a bilayer of PtSSe (S-Pt-Se from the bottom) in AbC BaC stacking, sites lettered from the bottom, anions in capitals
functional: DFT-LDA
remark: not checked against measurements
energy difference relative to the AbC AcB stacking configuration: -15.74 meV per unit cell
d_int (distance between the layers' facing atomic planes): 2.610 Å
electrostatic potential step Δφ across the slab (vacuum above minus below): 968.7 mV
rigid-layer shear mode frequency: 22.5 1/cm
layer-breathing mode (LBM) frequency for rigid layers: 33.4 1/cm